Calculated properties

At the LDA level, orthorhombic AlCo$_2$Ni$_2$Si$_7$ [Fmm2, No. 42] shows a theoretical bandgap of 0.00 eV.
At the r²SCAN level, Hf2N2S [P-3m1] shows a theoretical bandgap of 1.01 eV.
According to r²SCAN, Ga4TeSe2S [P3m1] has a theoretical bandgap of 0.98 eV.
According to PBEsol, orthorhombic AgTa$_2$ [Cmmm, No. 65] (in the Mo$_2$Ag lattice) has a theoretical bandgap of 0.00 eV.
At the GW (G0W0@PBE) level, trigonal InO$_3$Sc [P3m1, No. 156] shows a theoretical bandgap of 3.33 eV.
At the PBE level, ScInN2 [P4/mmm] (-1% uniaxial strain along [100]) shows a theoretical bandgap of 0.62 eV.
At the PBE level, hexagonal Co$_6$NbW [P$\bar{6}$m2, No. 187] (biaxially strained by +2.4% in the (0001) plane) shows a theoretical bandgap of 0.00 eV.
At the PBEsol level, a freestanding sheet of As$_4$Br$_3$P$_3$ (-2.4% uniaxial strain along the shortest lattice vector) shows a theoretical bandgap of 0.99 eV.